Simulation summary

Crystal  System  Method  Remark  Thermodynamically stable charge state across the entire band gap of Si [e]
vacant O site near the junction of SiO2 with the (110) surface of Si  0.2 Å deep in the a-SiO2 layer measured from interface 1, bonded to 2 Si  TASK  one site in one model; shallow levels aren't counted  0.00
Si4O5N2/Si(001) interface  Si dangling bond (backed by three Si, a centre of the Pb family) with N in place of the Si near the interface, 0.9 Å on the silicon side of interface no. 1  r²SCAN  one site in one model; shallow levels aren't counted  0.00